Relaxed structures from a DFT study of Hf(MeCp)2Me(OMe) adsorbed on hydroxylated monoclinic ZrO2(-111), with 4.5 bridging OH per nm²

They can include metastable forms and reference structures, such as a clean host or a free molecule. Learned potentials proposed many of the starting structures, and made any amorphous part.

A slab (C14H32HfO79Zr36), relaxed in r2SCAN+rVV10 with the first 45 atoms held:
162
Lattice="11.9703 0 0 -4.9808 11.1149 0 0 0 34" pbc="T T F"
H 0.136 2.003 5.001
H 6.455 5.707 5.001
H 0.808 9.414 5
H 7.439 2.711 5.131
H 1.79 6.416 5.131
H -3.862 10.115 5.135
O -0.314 2.757 5.399
O 6.005 6.461 5.4
O 0.357 10.167 5.4
O 7.946 3.331 5.665
O 2.297 7.037 5.664
O -3.355 10.739 5.665
O 10.665 0.424 6.316
O 5.014 4.129 6.315
O -0.636 7.834 6.316
O 4.149 0.677 6.63
O 8.146 0.699 6.563
Zr 9.684 2.355 6.648
O -1.501 4.382 6.631
O 2.496 4.404 6.561
Zr 4.033 6.059 6.648
O -3.155 8.109 6.562
O 4.819 8.087 6.63
Zr -1.617 9.764 6.647
Zr 3.741 2.632 7.046
Zr -1.91 6.337 7.046
Zr 4.411 10.042 7.046
Zr 6.226 0.108 7.101
Zr 0.575 3.813 7.1
Zr 6.894 7.518 7.101
O 1.75 2.014 7.175
O 8.07 5.719 7.178
O 2.42 9.424 7.178
Zr 0.501 0.4 7.405
Zr 6.821 4.106 7.405
Zr 1.17 7.811 7.405
O 5.89 2.14 7.743
O 0.24 5.845 7.743
O 6.559 9.55 7.743
O -0.659 2.231 8.026
O 5.661 5.936 8.027
O 0.011 9.641 8.027
O 8.57 3.07 8.241
O 2.919 6.775 8.241
O -2.731 10.48 8.24
O 3.809 3.029 8.973
O -1.861 6.705 8.986
O 4.467 10.428 8.998
O 6.692 0.19 9.313
O 1.02 3.903 9.307
O 7.353 7.597 9.327
O 0.236 0.312 9.544
O 6.568 4.019 9.548
O 0.916 7.733 9.545
Zr 5.57 2.026 9.841
Zr -0.094 5.736 9.837
Zr 6.221 9.449 9.861
O 4.247 0.462 9.994
O 4.918 7.879 10.013
O -1.404 4.163 10.064
Zr -0.276 2.336 10.171
Zr 6.043 6.037 10.177
Zr 0.389 9.754 10.162
Zr -2.678 10.963 10.243
Zr 8.618 3.533 10.293
Zr 2.973 7.273 10.255
O 9.746 1.723 10.428
O 4.098 5.44 10.42
O -1.561 9.132 10.408
Zr 2.778 3.872 10.55
Zr 8.43 0.164 10.601
Zr -2.884 7.569 10.584
O 1.795 1.88 10.829
O 8.108 5.544 10.92
O 2.46 9.302 10.897
O 7.298 1.983 11.104
O 1.654 5.705 11.085
O -4.003 9.41 11.112
O 4.52 2.873 11.412
O -1.121 6.597 11.419
O 5.223 10.315 11.484
O -0.226 2.747 12.213
O 6.095 6.56 12.195
O 0.463 10.266 12.173
O 3.348 7.365 12.383
O -2.316 11.066 12.373
O 9.006 3.575 12.535
O 2.454 3.761 12.643
O 8.176 0.117 12.737
O -3.236 7.461 12.673
Zr 1.568 1.764 12.97
Zr 2.17 9.191 13.024
Zr 7.842 5.472 13.053
O 6.551 3.879 13.172
O 0.938 7.582 13.188
O 0.254 0.183 13.274
Zr 4.573 3.27 13.345
Zr 2.139 5.798 13.286
Zr -1.067 6.996 13.345
Zr -3.553 9.496 13.314
Zr 7.696 2.08 13.406
Zr 5.267 10.699 13.446
O -1.491 8.93 13.726
O 5.782 1.481 13.781
Zr -1.206 3.644 13.834
O 0.195 5.22 13.79
O 4.173 5.232 13.785
Zr 4.971 7.26 13.772
Zr -0.689 10.956 13.769
O 6.477 8.942 13.877
O 3.324 1.767 14.108
O -2.325 5.503 14.086
O 3.986 9.17 14.093
O 9.77 1.551 14.335
O 0.605 2.589 14.642
O 6.68 6.265 14.728
O 0.947 9.875 14.699
O 2.97 6.854 15.016
O -2.608 10.541 15.012
O 8.018 2.987 15.3
H 1.072 2.978 15.382
H 2.506 7.595 15.422
H 1.455 10.347 15.388
H 1.967 0.178 15.457
H 7.161 6.64 15.472
H -0.024 0.402 15.644
H 3.124 10.581 15.654
H 7.366 3.522 15.797
H 6.878 0.769 15.932
O -1.42 3.684 15.95
C 7.782 0.281 16.305
H -0.91 5.624 16.426
Hf 9.384 1.891 16.545
H 8.816 6.123 16.507
C 11.462 0.489 16.604
H 0.414 4.464 16.563
H 5.068 9.883 16.65
C -0.668 4.594 16.711
H 5.722 4.776 17.047
C 5.482 10.758 17.128
H 2.564 10.952 17.277
C -0.273 1.518 17.548
H 0.454 2.31 17.463
C 6.526 4.201 17.493
C 8.33 6.064 17.49
H 7.52 6.8 17.529
H 5.609 2.197 17.776
H -0.877 4.478 17.776
C 7.821 4.689 17.768
C 6.464 2.852 17.883
H 9.076 6.376 18.224
C 8.567 3.631 18.331
C 10.073 0.163 18.38
C 7.716 2.482 18.409
C 10.854 1.308 18.662
H 9.501 3.762 18.856
H 7.905 1.591 18.989
H 4.339 10.857 19.029
H -0.602 3.017 19.863
C 10.91 2.033 19.967
H 9.922 2.158 20.413
H -0.45 1.466 20.675
